DFT results

| compound | functional | remark | result |
|---|---|---|---|
| amorphous silicon barium oxide (Si0.9Ba0.1O1.9) | r²SCAN+rVV10 | a learned potential made the glass | mass density (ρ) 2.68 g cm⁻³ |
| amorphous silicon boron magnesium oxide (Si0.52B0.34Mg0.14O1.69) | r²SCAN+rVV10 | a learned potential made the glass | mass density (ρ) 2.287 g cm⁻³; Young's modulus 55.050 GPa; average cation coordination number 3.740; average distance between bonded atoms 1.620 Å; formation energy per atom (E_form) -2.810 eV/atom |
| amorphous germanium lead oxide (Ge0.78Pb0.22O1.78) | r²SCAN+rVV10 | a learned potential made the glass | mass density (ρ) 5.01 g cm⁻³ |
| amorphous Ge40Sb29Se31 | r²SCAN+rVV10 | a learned potential made the glass | mass density (ρ) 5.33 g cm⁻³ |
| amorphous aluminum titanium tellurium oxide (Al0.72Ti0.15Te0.13O1.64) | r²SCAN+rVV10 | a learned potential made the glass | mass density (ρ) 3.712 g cm⁻³; Young's modulus 127.950 GPa; average cation coordination number 4.708; average distance between bonded atoms 1.853 Å; formation energy per atom (E_form) -2.915 eV/atom |
| amorphous tantalum barium aluminum oxide (Ta0.5Ba0.3Al0.2O1.85) | r²SCAN+rVV10 | a learned potential made the glass | mass density (ρ) 6.34 g cm⁻³ |
| amorphous Ge-Se-Ga-Te (26 at.% Se, 17 at.% Ga and 12 at.% Te, balance Ge) | r²SCAN+rVV10 | a learned potential made the glass | mass density (ρ) 5.12 g cm⁻³ |
| amorphous Al-La-O (cation ratio Al:La = 62:38) | r²SCAN+rVV10 | a learned potential made the glass | mass density (ρ) 4.578 g cm⁻³; Young's modulus 101.198 GPa; average cation coordination number 5.325; average distance between bonded atoms 2.149 Å; formation energy per atom (E_form) -3.457 eV/atom |
| amorphous S-Ge-As (21 at.% Ge and 20 at.% As, balance S) | r²SCAN+rVV10 | a learned potential made the glass | mass density (ρ) 3.013 g cm⁻³; Young's modulus 15.739 GPa; ⟨CN⟩ 2.613; average distance between bonded atoms 2.273 Å; formation energy per atom (E_form) -0.200 eV/atom |
| amorphous Se-Ge-In-As (19 at.% Ge, 16 at.% In and 5 at.% As, balance Se) | r²SCAN+rVV10 | a learned potential made the glass | mass density (ρ) 4.87 g cm⁻³ |
| amorphous Se-Sb-Ge (32 at.% Sb and 19 at.% Ge, balance Se) | r²SCAN+rVV10 | a learned potential made the glass | mass density (ρ) 5.135 g cm⁻³; Young's modulus 24.208 GPa; ⟨CN⟩ 2.773; average distance between bonded atoms 2.596 Å; formation energy per atom (E_form) -0.118 eV/atom |
| amorphous titanium bismuth oxide (Ti0.54Bi0.46O1.77) | r²SCAN+rVV10 | a learned potential made the glass | mass density (ρ) 6.44 g cm⁻³ |